DFT results

With HSE06 ΔSCF on r²SCAN+rVV10 geometries, we obtain for an N atom (in C6H17N2Si; bonded to 2 C and Si, and to Si of the surface; N-C 1.50 Å, N-Si 2.06 Å, N-surface Si 1.81 Å) of reacted SiMe2(NMe2)2 (split into C6H17N2Si (on N and Si) and H (on N)) on pristine β-Si3N4(0001) (areal coverage of 0.67 per square nanometer) (remark: not checked against measurements; the surface is metastable, as it has a lower form; other products may be lower) a N 1s core-level shift with respect to N bound to 2 C and Si in gaseous bis(dimethylamino)dimethylsilane of 2.15 eV.
With HSE06 ΔSCF on r²SCAN+rVV10 geometries, we obtain for an N atom (in a molecule with no bond to the surface; bonded to 3 H; accepting an H bond from O, donating an H bond to O) of intact adsorbed NH3 on (101) face of alpha-cristobalite SiO2 with 2.4 O-bound trimethylsilyl groups and 2.4 OH groups per square nanometre (areal coverage of 0.61 per square nanometer) (remark: not checked against measurements; one of several forms of this termination) an E_B(N 1s) − E_B(N 1s of N bonded to 3 H in gas-phase NH3) of -1.05 eV.
Calculations on the Ru interstitial in wurtzite GaN (P63mc) (charge 0, atom: N with 1 Ru at 1.82 Å and 2 Ga at 1.85 to 1.92 Å, 1.8 Å from the defect) with r²SCAN ΔSCF (remark: such values missed their lab check; the ground state's spin is unsure) yield an E_B(N 1s) − E_B(N 1s, perfect crystal) of -0.71 eV, a N 1s initial-state CLS vs. defect-free bulk of -0.17 eV and a screening contribution to the N 1s binding-energy shift with respect to the pristine crystal of -0.54 eV.